We ran PBEsol on YSc6N7 (yttrium scandium nitride) (space group #12) (+1% biaxial strain in the (010) plane) and found that its computed energy gap is 0.00 eV.